Computed values

hexagonal tungsten mononitride (space group P6̄m2, No. 187) by DFT-r2SCAN → small-sphere absorption in water over the 400–700 nm range 30 μm²/μm³, small-sphere absorption in water over the 700–1350 nm range 1.6 μm²/μm³
BiAgMg₂ (space group P4/mmm, No. 123) by DFT-r2SCAN → small-sphere absorption in water over the 400–700 nm range 14 μm²/μm³, small-sphere absorption in water over the 700–1350 nm range 2.6 μm²/μm³
Pt₃La₂ (space group Fdd2, No. 43) by DFT-r2SCAN → small-sphere absorption in water over the 400–700 nm range 14 μm²/μm³, small-sphere absorption in water over the 700–1350 nm range 5.1 μm²/μm³
Sr2Pd3AuBi4 (space group P-4m2) by r²SCAN+rVV10 → small-sphere absorption in water over the 400–700 nm range 24 μm²/μm³, small-sphere absorption in water over the 700–1350 nm range 6.5 μm²/μm³
NbTaSe (space group P4/nmm, No. 129) by r²SCAN+rVV10 → small-sphere absorption in water over the 400–700 nm range 15 μm²/μm³, small-sphere absorption in water over the 700–1350 nm range 4.3 μm²/μm³
SnPd₈Si₂ (space group C2/m, No. 12) by DFT-r2SCAN → small-sphere absorption in water over the 400–700 nm range 20 μm²/μm³, small-sphere absorption in water over the 700–1350 nm range 6.4 μm²/μm³
ZnAgPt₆ (space group P4/mmm, No. 123) by DFT-r2SCAN → small-sphere absorption in water over the 400–700 nm range 15 μm²/μm³, small-sphere absorption in water over the 700–1350 nm range 2.8 μm²/μm³
La6ScMg5 (space group Cmmm) by DFT-r2SCAN → small-sphere absorption in water over the 400–700 nm range 19 μm²/μm³, small-sphere absorption in water over the 700–1350 nm range 4.9 μm²/μm³
ZnIrRuV (space group F4̄3m, No. 216) by DFT-r2SCAN → small-sphere absorption in water over the 400–700 nm range 5.3 μm²/μm³, small-sphere absorption in water over the 700–1350 nm range 1.3 μm²/μm³
La2MgRh3As4 (space group P-4m2) by DFT-r2SCAN → small-sphere absorption in water over the 400–700 nm range 16 μm²/μm³, small-sphere absorption in water over the 700–1350 nm range 8.9 μm²/μm³
Rh₃NiY₄ (space group Pmmm, No. 47) by DFT-r2SCAN → small-sphere absorption in water over the 400–700 nm range 23 μm²/μm³, small-sphere absorption in water over the 700–1350 nm range 6.3 μm²/μm³
Al₃Cu₂Sr₂ (space group C2/m, No. 12) by DFT-r2SCAN → small-sphere absorption in water over the 400–700 nm range 19 μm²/μm³, small-sphere absorption in water over the 700–1350 nm range 6.6 μm²/μm³